{"formula": "CH3NCH2 adsorbed on the Al-terminated θ-CuAl2(001) surface", "xc": "optB88-vdW//rev-vdW-DF2", "remark": "the same calculation in rev-vdW-DF2 missed its lab check on binding energies", "Gibbs free energy change on adsorption (harmonic) at 200 °C and 10 Pa [eV]": -1.08, "Gibbs free energy change on adsorption (harmonic) at 300 °C and 10 Pa [eV]": -0.80, "Gibbs free energy change on adsorption (harmonic) at 400 °C and 10 Pa [eV]": -0.52}